compound & space group & system & theory & remark & defect formation energy [eV] \\
\hline
AlInI4 & P2_1/m & neutral indium interstitial (In_i), 24-atom supercell, referenced to the pure elements & MACE-MPA-0 (machine-learned potential) & doubtful: it includes the strain energy of another functional's geometry & 0.75 \\
Cu4ScLa & P6/mmm & neutral hydrogen interstitial (H_i), 24-atom supercell, referenced to the pure elements & HSE06 hybrid DFT & doubtful: it includes the strain energy of another functional's geometry & -0.31 \\
CuNb3 & P4/nmm & neutral missing copper atom (v_Cu), Cu-rich limit, 32-atom supercell & r2SCAN meta-GGA & - & 1.52 \\
MnAg3P2O8 & P-1 & neutral missing phosphorus atom (v_P), 42-atom supercell, referenced to the pure elements & HSE06 hybrid DFT & doubtful & 12.93 \\
ZrHf3N & Pm-3m & neutral zirconium-on-hafnium antisite defect (Zr_Hf), 35-atom supercell, referenced to the pure elements & mBEEF & doubtful: it includes the strain energy of another functional's geometry & -0.08 \\
AlAuLa & Imm2 & neutral lanthanum-on-gold antisite defect (La_Au), 24-atom supercell, referenced to the pure elements & r²SCAN+SOC & doubtful: it includes the strain energy of another functional's geometry & 2.84 \\
PtRhScY & P4mm & neutral missing scandium atom (v_Sc), 32-atom supercell, referenced to the pure elements & HSE06 hybrid DFT & doubtful: it includes the strain energy of another functional's geometry & 3.45 \\
Sc8Ge3BiTe4 & R-3m & neutral missing scandium atom (v_Sc) (next to 1 Bi, 2 Ge and 3 Te), 32-atom supercell, referenced to the pure elements & DFT (PBEsol) & - & 3.10 \\
Pt2TiTa2Se10 & P1 & neutral selenium interstitial (Se_i), 30-atom supercell, referenced to the pure elements & OFR2 & doubtful: it includes the strain energy of another functional's geometry & 1.67 \\
Al8HfSc3 & Cm & neutral missing scandium atom (v_Sc) (next to 12 Al, 1 Hf and 3 Sc), 36-atom supercell, referenced to the pure elements & r²SCAN+SOC & doubtful: it includes the strain energy of another functional's geometry & 2.86 \\
Ni7Pt2FeMn2 & Cmmm & neutral missing nickel atom (v_Ni) (next to 4 Mn, 4 Ni and 4 Pt), 24-atom supercell, referenced to the pure elements & HSE06 hybrid DFT & doubtful: it includes the strain energy of another functional's geometry & 1.85 \\
LaSrSi4 & I-4m2 & neutral strontium interstitial (Sr_i), 30-atom supercell, referenced to the pure elements & r2SCAN meta-GGA & - & 4.90 \\
AlFe14Si & P4/mmm & neutral missing iron atom (v_Fe) (site 5 of 5), 32-atom supercell, referenced to the pure elements & r²SCAN+rVV10 & doubtful: it includes the strain energy of another functional's geometry & 2.01 \\
Fe9NbTa2 & R-3m & neutral missing iron atom (v_Fe) (site 2 of 3), 36-atom supercell, referenced to the pure elements & SevenNet-0 (machine-learned potential) & - & 1.06 \\
TlKCl2 & P4/mmm & neutral missing thallium atom (v_Tl), 32-atom supercell, referenced to the pure elements & SCAN+rVV10 & doubtful: it includes the strain energy of another functional's geometry & 2.43 \\
Hf6RuGa2 & P-62m & neutral Ga vacancy, 27-atom cell, from the pure elements & HSE06 hybrid DFT & doubtful: it includes the strain energy of another functional's geometry & 3.44 \\
Al2PAs & C2 & neutral Al vacancy (next to 2 As and 2 P), 36-atom cell, from the pure elements & DFT-LDA & doubtful: it includes the strain energy of another functional's geometry & 4.19 \\
Ba2PI & R-3m & neutral P-on-I antisite, 28-atom cell, from the pure elements & DFT (PBEsol) & - & 4.12 \\
Zn3MgSi2O8 & C2 & neutral magnesium-on-zinc antisite defect (Mg_Zn) (site 1 of 2), 28-atom supercell, referenced to the pure elements & r2SCAN meta-GGA & - & -2.77 \\
Nb2Zr3N5 & C2/m & neutral niobium-on-zirconium antisite defect (Nb_Zr) (site 1 of 2), 30-atom supercell, referenced to the pure elements & HSE06 hybrid DFT & doubtful: it includes the strain energy of another functional's geometry & 1.51 \\
SrSi2-type barium silicide & - & neutral missing silicon atom (v_Si), Ba-rich limit, 48-atom supercell & PET-OMat-S+D3(BJ) (machine-learned potential) & - & 0.08 \\
SnSi4 & Imma & neutral silicon interstitial (Si_i), Si-rich limit, 50-atom supercell & MACE-MPA-0 (machine-learned potential) & - & 2.33 \\
Nb3Ru4Cu & I4/mmm & neutral Nb vacancy (8-fold site), 32-atom cell, from the pure elements & r2SCAN meta-GGA & - & 3.34 \\
AlNiCoNb & F-43m & neutral missing niobium atom (v_Nb), 32-atom supercell, referenced to the pure elements & DFT (PBEsol) & - & 1.33 \\
KFeMo2O8 & P-3 & neutral Mo vacancy, 36-atom cell, from the pure elements & DFT (PBEsol) & doubtful: two programs disagree under PBEsol & 9.88 \\
Ca2LaN2 & R-3m & neutral La vacancy, 35-atom cell, from the pure elements & rVV10 & - & 4.42 \\
NbTi5C2N4 & P3m1 & neutral niobium-on-titanium antisite defect (Nb_Ti) (site 4 of 5), 48-atom supercell, referenced to the pure elements & TM & doubtful: it includes the strain energy of another functional's geometry & 1.34 \\
Ga2In2Se3Te & Cm & neutral selenium-on-tellurium antisite defect (Se_Te), 48-atom supercell, referenced to the pure elements & optPBE-vdW & doubtful: it includes the strain energy of another functional's geometry & -0.57 \\
Ti5Ge2Si & Fmmm & neutral Si-on-Ti antisite (11-fold site), 32-atom cell, from the pure elements & HSE06 hybrid DFT & doubtful: it includes the strain energy of another functional's geometry & 1.32 \\
PtBaS6 & P-1 & neutral missing sulfur atom (v_S) (next to 1 S), 24-atom supercell, referenced to the pure elements & HSE06 hybrid DFT & doubtful: it includes the strain energy of another functional's geometry & 0.28 \\
In2NP & P3m1 & neutral hydrogen interstitial (H_i), 32-atom supercell, referenced to the pure elements & TM & doubtful: it includes the strain energy of another functional's geometry & -0.06 \\
Al2CuCo3 & P4mm & neutral missing copper atom (v_Cu), 24-atom supercell, referenced to the pure elements & HSE06 hybrid DFT & doubtful: it includes the strain energy of another functional's geometry & 0.11 \\